DFT results

gaseous CuCl2, name: copper dichloride | ωB97X-D3(BJ) | center–ligand internuclear distance R(Cu–Cl): 2.057 Å | angle Cl-Cu-Cl: 180 °
gas-phase silylation TS for CuCl + SiH2Cl2 → Cu(SiHCl2) + HCl, singlet-state reaction | ωB97X-D3(BJ) | breaking copper–chlorine bond distance: 2.15 Å | Cu-Cl Mayer bond order (breaking bond): 0.81 | breaking hydrogen–silicon bond distance: 2.57 Å | H-Si Mayer bond order (breaking bond): 0.13 | forming Cu–Si bond length: 2.26 Å | MBO(Cu···Si) for the bond being formed: 0.85